{"compound": "one H2 molecule on free-standing monolayer h-BN with a four-atom hole (one N and its three neighbours) whose 6 rim atoms each carry one H", "system": "at the transition state for passing through", "method": "r2SCAN+rVV10", "distance of its centre of mass from the sheet's mid-plane [Å]": 0.00, "lateral distance of its centre of mass from the defect's centre [Å]": 0.15, "acute angle between the molecule's axis and the sheet's normal [degrees]": 51, "Bader charge of the molecule [e]": 0.00, "shortest distance from the molecule's H to the sheet's H [Å]": 1.72, "H-H bond length in the molecule [Å]": 0.737}